First-principles data

Ca3ZnO (space group R-3m, #166), Cl substituting for O, 1 in 7 by r2SCAN → substitution energy E_sub 3.45 eV
rubidium chloride (space group R3m, #160), Se substituting for Cl (site 2 of 2), 1 in 14 by r2SCAN → substitution energy E_sub 3.33 eV
Mg6CdZnS8 (space group P4/mmm, #123), Bi substituting for S (next to 6 Mg), 1 in 16 by HSE06 → theoretical HOMO-LUMO energy gap ΔE_HL 0.000 eV
Gd3InO6 (space group R-3), Tl substituting for In (site 2 of 2), 1 in 4 by HISS → theoretical largest gap near E_F 5.178 eV, theoretical HOMO-LUMO energy gap ΔE_HL 5.178 eV, total spin moment per cell 84 Bohr magnetons, maximum site-projected spin moment 6.923 Bohr magnetons
γ′-TaCo3, Re substituting for Ta, 1 in 8 by r2SCAN → density of states within about 0.4 eV of the Fermi energy 0.799 states/eV per atom
Ta3WS7Se (space group Cm, #8), Sb substituting for S (site 2 of 7), 1 in 21 by HSE06+D3(BJ) (remark: doubtful: the cell isn't fully relaxed) → substitution energy E_sub 2.46 eV
BaAgCrTe3 (space group P2_1/m, #11), (010) surface, 8.5 Å film by HISS (remark: doubtful: the k-points may have missed a band edge, or a crossing of bands) → theoretical band gap E_g 0.18 eV
Na2HgBr4 (space group Cmmm, #65) by HSE06 → theoretical largest gap near E_F 3.008 eV, theoretical HOMO-LUMO energy gap ΔE_HL 3.008 eV
Ta3Mo5 (space group R3m), neutral Ta vacancy (next to 4 Mo and 4 Ta), 32-atom cell, Ta-rich by PBEsol → formation energy E_f 3.52 eV
Mg6ZnIn2 (space group P-62m, #189), neutral Mg vacancy (12-fold site), 27-atom cell, from the pure elements by PET-OMat-S (machine-learned potential) → formation energy E_f 0.79 eV
CoPdNi6 (space group Cmmm) by SOGGA → density of states within about 0.4 eV of the Fermi energy 1.421 states/eV per atom, electron spin polarization in an energy window around E_F -66.90 %, maximum site-projected spin moment 1.819 Bohr magnetons
NiAgS4 (space group P2/c), neutral S-on-Ni antisite, 24-atom cell by BEEF-vdW → density of states within about 0.4 eV of the Fermi energy 0.537 states/eV per atom
VFe3Mn2Ge2N2 (space group Fmm2) by SevenNet-0 (machine-learned potential) → G_H 30.09 GPa, polycrystalline Young's modulus (Hill) 84.31 GPa, maximum zone-centre vibrational frequency of the computational cell 511.8 cm⁻¹, ν_H 0.401, longitudinal sound speed in the polycrystalline material 4.936 km/s, aggregate shear-wave velocity V_S 2.006 km/s
MgGeNb2O8 (space group Cm), Mo substituting for Nb (site 2 of 2), 1 in 8 by r²SCAN+D3(BJ)-ATM → total spin moment per cell 1 Bohr magnetons, maximum site-projected spin moment 0.483 Bohr magnetons
α-NaHg, (001) surface, 5.1 Å film by PBEsol (remark: doubtful) → work function φ 2.74 eV
LuScCu2O2Se2 (space group P4mm), Hf substituting for Lu, 1 in 4 by HSE06 → theoretical largest gap near E_F 2.031 eV, theoretical HOMO-LUMO energy gap ΔE_HL 0.000 eV
YScO4 (space group Cm, #8), Dy substituting for Y, 1 in 4 by DD-r²SCANH → total spin moment per cell 5 Bohr magnetons, maximum site-projected spin moment 4.891 Bohr magnetons
Ta6VC7 (space group R-3m, #166), Nb substituting for Ta (site 3 of 3), 4.17% Nb by r2SCAN (remark: doubtful: the cells may differ in a second way, such as a distortion that only some of them made, so their differences needn't come from the stated change) → density of states within about 0.4 eV of the Fermi energy 0.336 states/eV per atom
HfTi3C2As2 (space group P3m1, #156) by r2SCAN → density of states within about 0.4 eV of the Fermi energy 0.527 states/eV per atom
CeTiGe (space group P4/nmm, #129), (100) surface, 4.0 Å film by PBEsol → work function φ 2.98 eV
Ba2AuSe (space group Pmmn, #59) by PBEsol → incompressibility 34 GPa
ordered GaP0.5As0.5, (0001) thin film, about 13 Å thick, with In for the outermost Ga by r2SCAN → work function φ 4.74 eV
Ti3Mo3Ge2Si (space group P-62m, #189) by SevenNet-l3i5 (machine-learned potential) (remark: without LO-TO splitting) → highest phonon wavenumber at q = 0 (without LO–TO splitting) 382 cm⁻¹
ZrHfTa3Co (space group I4/mmm, #139) by r2SCAN → volume 18.0 Å³ per atom
NbPtS2TeSe (space group P1, #1) by HSE06+D3(BJ) (remark: doubtful: it includes the strain energy of another functional's geometry) → formation energy -0.63 eV/atom
La3Y3ScSe8 (space group R-3m, #166), neutral Y vacancy, 30-atom cell by PBEsol → density of states within about 0.4 eV of the Fermi energy 0.417 states/eV per atom
ScCrO4 (space group I4_1/amd, #141) by HSE06 (remark: doubtful) → theoretical band gap E_g 1.18 eV
La4AgIn (space group P4/mmm) by PBEsol → minimum optical phonon frequency ω_min at the Γ point (imaginary modes negative) 27.89 cm⁻¹
Bi3S4 (space group R-3m, #166), 2D slab, 2 layers by LDA → density of states within about 0.2 eV of the Fermi energy 0.316 states/eV per atom
HfTi3Al2C2 (space group P3m1, #156), neutral Ti vacancy (site 1 of 3), 32-atom cell, from the pure elements by r²SCAN-L (remark: doubtful: it includes the strain energy of another functional's geometry) → formation energy E_f 5.72 eV
Ti2PdAl8 (space group P4/mmm, #123) by r2SCAN → density of states within about 0.4 eV of the Fermi energy 0.452 states/eV per atom
roquesite (copper indium disulfide), Ru substituting for In, 1 in 8 by r2SCAN → total spin moment per cell 1 Bohr magnetons, maximum site-projected spin moment 0.738 Bohr magnetons